1. ScAl4As3Se3 in Pmm2: rMS-RPBEl ΔE_mix vs. Pmm2 Al5As3Se3 and Pmm2 Sc5As3Se3 55.84 meV atom⁻¹